Relaxed structures from a DFT study of NH3 adsorbed on Ru(10-15) precovered with 1.8 (Cp) per nm²

They can include metastable forms and reference structures, such as a clean host or a free molecule. Learned potentials proposed many of the starting structures, and made any amorphous part.

A slab (C15H18NRu100), relaxed in rev-vdW-DF2 with the first 50 atoms held:
134
Lattice="14.2115 0 0 -6.4626 11.9131 0 0 0 22.5" pbc="T T F"
Ru 7.378 0.919 6
Ru 6.086 3.301 6
Ru 4.793 5.684 6
Ru 3.501 8.067 6
Ru 2.208 10.449 6
Ru 0.273 0.148 6.134
Ru -1.02 2.53 6.134
Ru -2.312 4.913 6.134
Ru -3.605 7.296 6.134
Ru -4.897 9.678 6.134
Ru 4.793 1.058 6.804
Ru 3.501 3.441 6.804
Ru 2.208 5.824 6.804
Ru 0.916 8.206 6.804
Ru -0.377 10.589 6.804
Ru 11.899 0.287 6.937
Ru 10.607 2.67 6.937
Ru 9.314 5.053 6.937
Ru 8.022 7.435 6.937
Ru 6.729 9.818 6.937
Ru 2.208 1.198 7.607
Ru 0.916 3.581 7.607
Ru -0.377 5.963 7.607
Ru -1.669 8.346 7.607
Ru -2.962 10.729 7.607
Ru 9.314 0.427 7.741
Ru 8.022 2.81 7.741
Ru 6.729 5.192 7.741
Ru 5.437 7.575 7.741
Ru 4.144 9.957 7.741
Ru -0.377 1.338 8.411
Ru -1.669 3.72 8.411
Ru -2.962 6.103 8.411
Ru -4.254 8.485 8.411
Ru -5.547 10.868 8.411
Ru 6.729 0.567 8.544
Ru 5.437 2.949 8.544
Ru 4.144 5.332 8.544
Ru 2.852 7.714 8.544
Ru 1.559 10.097 8.544
Ru 11.25 1.477 9.214
Ru 9.957 3.86 9.214
Ru 8.665 6.242 9.214
Ru 7.372 8.625 9.214
Ru 6.08 11.008 9.214
Ru 4.144 0.706 9.348
Ru 2.852 3.089 9.348
Ru 1.559 5.471 9.348
Ru 0.267 7.854 9.348
Ru -1.026 10.237 9.348
Ru 8.665 1.62 10.008
Ru 7.375 4.002 10.02
Ru 6.086 6.386 10.008
Ru 4.793 8.773 10.003
Ru 3.502 11.148 10.004
Ru 1.562 0.848 10.12
Ru 0.28 3.229 10.133
Ru -1.012 5.618 10.119
Ru -2.307 8.003 10.123
Ru -3.599 10.384 10.133
Ru 6.081 1.758 10.785
Ru 4.788 4.146 10.785
Ru 3.497 6.527 10.792
Ru 2.209 8.907 10.793
Ru 0.914 11.287 10.793
Ru 11.885 3.353 10.936
Ru 10.598 5.747 10.916
Ru 9.288 8.136 10.938
Ru 8.024 10.523 10.917
Ru 13.176 0.981 10.957
Ru 3.446 1.875 11.615
Ru 2.18 4.266 11.638
Ru -1.696 11.416 11.641
Ru 10.581 1.119 11.703
Ru 9.289 3.504 11.713
Ru 8.005 5.883 11.716
Ru 0.905 6.656 11.653
Ru 6.705 8.263 11.719
Ru -0.396 9.041 11.653
Ru 5.41 10.652 11.72
Ru 0.853 2.037 12.342
Ru -0.402 4.368 12.323
Ru -3.011 9.189 12.325
Ru -4.244 11.573 12.326
Ru -1.671 6.766 12.366
Ru 8.001 1.215 12.46
Ru 5.386 6.047 12.456
Ru 4.101 8.393 12.474
Ru 2.809 10.78 12.475
Ru 6.718 3.648 12.559
Ru 12.571 2.205 13.122
Ru 11.275 4.592 13.121
Ru 10.025 6.969 13.11
Ru 8.651 9.366 13.13
Ru 7.411 11.7 13.134
Ru 5.44 1.399 13.249
Ru 4.131 3.806 13.246
Ru 2.883 6.222 13.224
Ru 1.627 8.596 13.232
Ru 0.326 10.941 13.226
H 10.715 1.023 14.561
C -1.599 6.663 14.593
C 7.205 3.127 14.749
C 6.53 4.384 14.746
H 8.286 3.019 14.838
H 7.035 5.348 14.835
H -0.608 7.065 14.831
C -2.808 7.463 14.842
N 11.428 1.681 14.921
C -1.957 5.273 14.962
H -2.748 8.536 15.032
C 6.246 2.071 15.12
C 5.121 4.163 15.117
C 7.502 9.488 15.078
C 6.772 10.757 15.076
H 7.021 8.525 15.248
H 5.693 10.81 15.211
C -5.183 11.219 15.249
H 10.93 2.495 15.29
C 4.956 2.728 15.283
H -1.214 4.555 15.313
C 10.859 5.237 15.291
C 10.328 6.598 15.25
C 8.9 9.783 15.256
C 7.73 11.816 15.291
H -4.243 11.762 15.356
H -0.192 0.93 15.608
H 6.546 1.197 15.703
H 11.938 1.226 15.685
H 4.551 4.901 15.686
H -4.556 9.12 15.668
H 4.114 2.277 15.807
H 10.348 4.445 15.843
H 9.43 6.902 15.791

A slab (C15H18NRu100), relaxed in rev-vdW-DF2 with the first 50 atoms held:
134
Lattice="14.2115 0 0 -6.4626 11.9131 0 0 0 22.5" pbc="T T F"
Ru 7.378 0.919 6
Ru 6.086 3.301 6
Ru 4.793 5.684 6
Ru 3.501 8.067 6
Ru 2.208 10.449 6
Ru 0.273 0.148 6.134
Ru -1.02 2.53 6.134
Ru -2.312 4.913 6.134
Ru -3.605 7.296 6.134
Ru -4.897 9.678 6.134
Ru 4.793 1.058 6.804
Ru 3.501 3.441 6.804
Ru 2.208 5.824 6.804
Ru 0.916 8.206 6.804
Ru -0.377 10.589 6.804
Ru 11.899 0.287 6.937
Ru 10.607 2.67 6.937
Ru 9.314 5.053 6.937
Ru 8.022 7.435 6.937
Ru 6.729 9.818 6.937
Ru 2.208 1.198 7.607
Ru 0.916 3.581 7.607
Ru -0.377 5.963 7.607
Ru -1.669 8.346 7.607
Ru -2.962 10.729 7.607
Ru 9.314 0.427 7.741
Ru 8.022 2.81 7.741
Ru 6.729 5.192 7.741
Ru 5.437 7.575 7.741
Ru 4.144 9.957 7.741
Ru -0.377 1.338 8.411
Ru -1.669 3.72 8.411
Ru -2.962 6.103 8.411
Ru -4.254 8.485 8.411
Ru -5.547 10.868 8.411
Ru 6.729 0.567 8.544
Ru 5.437 2.949 8.544
Ru 4.144 5.332 8.544
Ru 2.852 7.714 8.544
Ru 1.559 10.097 8.544
Ru 11.25 1.477 9.214
Ru 9.957 3.86 9.214
Ru 8.665 6.242 9.214
Ru 7.372 8.625 9.214
Ru 6.08 11.008 9.214
Ru 4.144 0.706 9.348
Ru 2.852 3.089 9.348
Ru 1.559 5.471 9.348
Ru 0.267 7.854 9.348
Ru -1.026 10.237 9.348
Ru 8.665 1.62 10.008
Ru 7.374 4.002 10.02
Ru 6.086 6.386 10.008
Ru 4.793 8.773 10.003
Ru 3.502 11.148 10.004
Ru 1.562 0.848 10.12
Ru 0.28 3.229 10.133
Ru -1.012 5.618 10.119
Ru -2.307 8.003 10.124
Ru -3.599 10.384 10.133
Ru 6.08 1.758 10.786
Ru 4.787 4.147 10.783
Ru 3.497 6.527 10.792
Ru 2.209 8.907 10.793
Ru 0.914 11.287 10.793
Ru 11.884 3.353 10.937
Ru 10.598 5.747 10.916
Ru 9.288 8.136 10.937
Ru 8.024 10.523 10.916
Ru 13.176 0.981 10.959
Ru 3.447 1.874 11.615
Ru 2.18 4.266 11.637
Ru -1.695 11.417 11.642
Ru 10.582 1.118 11.703
Ru 9.288 3.503 11.713
Ru 8.005 5.883 11.716
Ru 0.904 6.656 11.653
Ru 6.704 8.262 11.719
Ru -0.396 9.041 11.653
Ru 5.411 10.651 11.72
Ru 0.853 2.037 12.343
Ru -0.402 4.368 12.324
Ru -3.012 9.19 12.325
Ru -4.245 11.573 12.326
Ru -1.672 6.766 12.367
Ru 8.001 1.215 12.46
Ru 5.386 6.046 12.457
Ru 4.101 8.393 12.474
Ru 2.809 10.78 12.475
Ru 6.718 3.648 12.559
Ru 12.569 2.204 13.124
Ru 11.274 4.593 13.121
Ru 10.024 6.969 13.109
Ru 8.649 9.366 13.129
Ru 7.411 11.701 13.136
Ru 4.129 3.801 13.243
Ru 2.883 6.222 13.224
Ru 1.627 8.595 13.231
Ru 0.326 10.941 13.226
Ru 5.446 1.398 13.252
H 10.635 1.134 14.538
C -1.6 6.666 14.594
C 7.212 3.154 14.745
H 8.295 3.077 14.836
C 6.501 4.392 14.751
H 6.979 5.369 14.839
H -0.609 7.067 14.832
C -2.809 7.466 14.842
N 11.419 1.69 14.922
C -1.959 5.275 14.962
H -2.749 8.539 15.032
C 6.28 2.071 15.116
C 5.1 4.132 15.123
C 7.505 9.482 15.074
C 6.758 10.742 15.071
C 10.326 6.601 15.25
H 7.036 8.514 15.248
H 5.676 10.781 15.195
C 4.975 2.69 15.283
H -1.216 4.557 15.313
C 10.857 5.24 15.289
C -5.313 9.797 15.252
C -5.206 11.236 15.251
C 7.7 11.814 15.296
H 11.017 2.517 15.372
H -4.275 11.794 15.364
H -0.238 0.924 15.617
H 11.897 1.126 15.631
H 6.606 1.2 15.689
H 4.513 4.85 15.701
H -4.548 9.147 15.666
H 4.145 2.216 15.806
H 10.342 4.447 15.837
H 9.428 6.906 15.79

A slab (C15H18NRu100), relaxed in rev-vdW-DF2 with the first 50 atoms held:
134
Lattice="14.2115 0 0 -6.4626 11.9131 0 0 0 22.5" pbc="T T F"
Ru 7.378 0.919 6
Ru 6.086 3.301 6
Ru 4.793 5.684 6
Ru 3.501 8.067 6
Ru 2.208 10.449 6
Ru 0.273 0.148 6.134
Ru -1.02 2.53 6.134
Ru -2.312 4.913 6.134
Ru -3.605 7.296 6.134
Ru -4.897 9.678 6.134
Ru 4.793 1.058 6.804
Ru 3.501 3.441 6.804
Ru 2.208 5.824 6.804
Ru 0.916 8.206 6.804
Ru -0.377 10.589 6.804
Ru 11.899 0.287 6.937
Ru 10.607 2.67 6.937
Ru 9.314 5.053 6.937
Ru 8.022 7.435 6.937
Ru 6.729 9.818 6.937
Ru 2.208 1.198 7.607
Ru 0.916 3.581 7.607
Ru -0.377 5.963 7.607
Ru -1.669 8.346 7.607
Ru -2.962 10.729 7.607
Ru 9.314 0.427 7.741
Ru 8.022 2.81 7.741
Ru 6.729 5.192 7.741
Ru 5.437 7.575 7.741
Ru 4.144 9.957 7.741
Ru -0.377 1.338 8.411
Ru -1.669 3.72 8.411
Ru -2.962 6.103 8.411
Ru -4.254 8.485 8.411
Ru -5.547 10.868 8.411
Ru 6.729 0.567 8.544
Ru 5.437 2.949 8.544
Ru 4.144 5.332 8.544
Ru 2.852 7.714 8.544
Ru 1.559 10.097 8.544
Ru 11.25 1.477 9.214
Ru 9.957 3.86 9.214
Ru 8.665 6.242 9.214
Ru 7.372 8.625 9.214
Ru 6.08 11.008 9.214
Ru 4.144 0.706 9.348
Ru 2.852 3.089 9.348
Ru 1.559 5.471 9.348
Ru 0.267 7.854 9.348
Ru -1.026 10.237 9.348
Ru 8.675 1.623 10.006
Ru 7.381 4.001 10.012
Ru 6.083 6.385 10.017
Ru 4.788 8.767 10.011
Ru 3.498 11.152 10.006
Ru 1.57 0.852 10.132
Ru 0.268 3.232 10.113
Ru -1.007 5.613 10.131
Ru -2.306 8.005 10.118
Ru -3.603 10.385 10.126
Ru 6.084 1.755 10.79
Ru 4.787 4.137 10.783
Ru 3.493 6.528 10.783
Ru 2.198 8.907 10.791
Ru 0.914 11.288 10.79
Ru 13.182 0.986 10.933
Ru 10.584 5.739 10.925
Ru 9.307 8.127 10.92
Ru 7.994 10.516 10.94
Ru 11.886 3.352 10.951
Ru 3.472 1.888 11.639
Ru 2.155 4.256 11.614
Ru 0.897 6.657 11.64
Ru -0.386 9.033 11.65
Ru 10.576 1.121 11.715
Ru 9.292 3.498 11.734
Ru 7.996 5.889 11.716
Ru 6.71 8.263 11.709
Ru 5.406 10.634 11.712
Ru -1.696 11.42 11.657
Ru 0.908 2.041 12.315
Ru -0.428 4.424 12.337
Ru -1.694 6.747 12.311
Ru -4.317 11.578 12.33
Ru -2.982 9.161 12.38
Ru 7.977 1.245 12.47
Ru 6.708 3.6 12.456
Ru 4.071 8.427 12.462
Ru 2.794 10.756 12.48
Ru 5.431 6.024 12.55
Ru 11.291 4.592 13.08
Ru 9.994 6.962 13.124
Ru 8.714 9.342 13.115
Ru 7.377 11.783 13.135
Ru 5.489 1.403 13.221
Ru 12.587 2.21 13.158
Ru 4.155 3.771 13.245
Ru 2.867 6.165 13.247
Ru 0.32 11.007 13.228
Ru 1.578 8.61 13.283
C -2.993 9.114 14.611
C 5.975 5.457 14.731
C 5.298 6.713 14.734
H 7.057 5.346 14.808
H 5.8 7.677 14.827
H 10.711 0.457 14.911
H 0.242 6.964 14.897
H -2.048 9.605 14.88
C -4.26 9.822 14.897
C 11.747 0.783 14.989
C -3.253 7.693 14.959
C 5.019 4.401 15.109
C 3.888 6.488 15.107
N 0.538 7.925 15.117
C 6.425 11.794 15.087
C -0.149 0.712 15.202
C -0.606 2.109 15.231
H -4.275 10.882 15.154
C 12.171 2.119 15.275
C 3.729 5.05 15.28
H -2.475 7.006 15.294
C 9.57 7.547 15.287
H -0.302 8.481 15.303
C 8.946 8.867 15.27
H 6.329 10.752 15.396
H 0.035 2.949 15.493
H 0.809 0.41 15.625
H 11.526 2.941 15.589
H 5.328 3.522 15.678
H 3.344 7.226 15.702
H 2.897 4.595 15.818
H 9.129 6.682 15.784
H 8.018 9.096 15.796
H 1.109 7.91 15.967

A slab (C15H18NRu100), relaxed in rev-vdW-DF2 with the first 50 atoms held:
134
Lattice="14.2115 0 0 -6.4626 11.9131 0 0 0 22.5" pbc="T T F"
Ru 7.378 0.919 6
Ru 6.086 3.301 6
Ru 4.793 5.684 6
Ru 3.501 8.067 6
Ru 2.208 10.449 6
Ru 0.273 0.148 6.134
Ru -1.02 2.53 6.134
Ru -2.312 4.913 6.134
Ru -3.605 7.296 6.134
Ru -4.897 9.678 6.134
Ru 4.793 1.058 6.804
Ru 3.501 3.441 6.804
Ru 2.208 5.824 6.804
Ru 0.916 8.206 6.804
Ru -0.377 10.589 6.804
Ru 11.899 0.287 6.937
Ru 10.607 2.67 6.937
Ru 9.314 5.053 6.937
Ru 8.022 7.435 6.937
Ru 6.729 9.818 6.937
Ru 2.208 1.198 7.607
Ru 0.916 3.581 7.607
Ru -0.377 5.963 7.607
Ru -1.669 8.346 7.607
Ru -2.962 10.729 7.607
Ru 9.314 0.427 7.741
Ru 8.022 2.81 7.741
Ru 6.729 5.192 7.741
Ru 5.437 7.575 7.741
Ru 4.144 9.957 7.741
Ru -0.377 1.338 8.411
Ru -1.669 3.72 8.411
Ru -2.962 6.103 8.411
Ru -4.254 8.485 8.411
Ru -5.547 10.868 8.411
Ru 6.729 0.567 8.544
Ru 5.437 2.949 8.544
Ru 4.144 5.332 8.544
Ru 2.852 7.714 8.544
Ru 1.559 10.097 8.544
Ru 11.25 1.477 9.214
Ru 9.957 3.86 9.214
Ru 8.665 6.242 9.214
Ru 7.372 8.625 9.214
Ru 6.08 11.008 9.214
Ru 4.144 0.706 9.348
Ru 2.852 3.089 9.348
Ru 1.559 5.471 9.348
Ru 0.267 7.854 9.348
Ru -1.026 10.237 9.348
Ru 8.665 1.62 10.008
Ru 7.375 4.002 10.02
Ru 6.086 6.386 10.008
Ru 4.793 8.773 10.003
Ru 3.502 11.148 10.004
Ru 1.562 0.848 10.12
Ru 0.28 3.229 10.133
Ru -1.012 5.618 10.119
Ru -2.307 8.002 10.124
Ru -3.599 10.384 10.133
Ru 6.081 1.757 10.785
Ru 4.788 4.146 10.785
Ru 3.497 6.527 10.792
Ru 2.209 8.907 10.793
Ru 0.914 11.287 10.793
Ru 11.885 3.353 10.936
Ru 10.598 5.748 10.916
Ru 9.288 8.136 10.938
Ru 8.025 10.523 10.917
Ru 13.176 0.981 10.957
Ru 3.446 1.875 11.615
Ru 2.18 4.266 11.638
Ru -1.695 11.417 11.641
Ru 10.581 1.118 11.704
Ru 9.289 3.503 11.713
Ru 8.004 5.883 11.716
Ru 0.904 6.656 11.654
Ru 6.705 8.263 11.719
Ru -0.396 9.041 11.653
Ru 5.41 10.651 11.719
Ru 0.853 2.036 12.343
Ru -0.402 4.368 12.324
Ru -3.011 9.19 12.325
Ru -4.244 11.573 12.326
Ru -1.671 6.766 12.368
Ru 8.001 1.215 12.461
Ru 5.386 6.047 12.456
Ru 4.101 8.393 12.473
Ru 2.809 10.78 12.475
Ru 6.718 3.648 12.559
Ru 12.57 2.205 13.123
Ru 11.273 4.592 13.12
Ru 10.025 6.969 13.109
Ru 8.651 9.366 13.13
Ru 7.41 11.7 13.134
Ru 5.44 1.399 13.249
Ru 4.132 3.807 13.246
Ru 2.883 6.222 13.224
Ru 1.627 8.596 13.232
Ru 0.325 10.941 13.226
H 10.638 1.163 14.558
C -1.604 6.659 14.596
C 7.207 3.122 14.749
C 6.535 4.381 14.745
H 8.288 3.012 14.839
H 7.042 5.344 14.834
H -0.612 7.059 14.836
C -2.812 7.461 14.844
N 11.44 1.698 14.934
C -1.964 5.268 14.963
H -2.75 8.533 15.035
C 6.245 2.069 15.121
C 5.125 4.163 15.116
C 7.499 9.48 15.074
C 6.766 10.747 15.07
C 10.322 6.597 15.249
H 7.019 8.516 15.241
H 5.684 10.796 15.197
C 4.957 2.728 15.283
H -1.222 4.549 15.315
C 10.85 5.235 15.288
C 8.895 9.779 15.26
C -5.192 11.215 15.256
C 7.72 11.809 15.293
H 11.068 2.526 15.406
H -4.254 11.76 15.369
H -0.206 0.921 15.612
H 11.92 1.112 15.624
H 6.544 1.195 15.704
H 4.556 4.903 15.685
H -4.56 9.117 15.671
H 4.113 2.28 15.806
H 10.332 4.441 15.831
H 9.423 6.902 15.789
